{"formula": "Ba2SrMn2O8", "sg": "R-3m", "xc": "r²SCAN+rVV10", "remark": "doubtful: the cell and its end members may not have kept one structure", "mixing energy relative to Ba3Mn2O8 and Sr3Mn2O8 in the R-3m structure [meV per atom]": 14.71}